Computed values

Calculations on Zr₂N₂S (P3̄m1) with DFT-r2SCAN yield a rms displacement along one axis at 298 K (Zr) of 0.058 Å, a rms displacement along one axis at 298 K (N) of 0.067 Å and a rms displacement along one axis at 298 K (S) of 0.075 Å. Calculations on HfMnBr₆ (P3̄1c) with r2SCAN+U+rVV10 yield a rms displacement along one axis at 298 K (Mn) of 0.150 Å, a rms displacement along one axis at 298 K (Hf) of 0.130 Å and a rms displacement along one axis at 298 K (Br) of 0.150 Å. With DFT-r2SCAN, we obtain for eta-TiNi3 (P63/mmc) a rms displacement along one axis at 298 K (Ti) of 0.065 Å and a rms displacement along one axis at 298 K (Ni) of 0.064 Å. Calculations on rhombohedral samarium oxyfluoride with DFT-r2SCAN yield a rms displacement along one axis at 298 K (Sm) of 0.063 Å, a rms displacement along one axis at 298 K (O) of 0.074 Å and a rms displacement along one axis at 298 K (F) of 0.088 Å.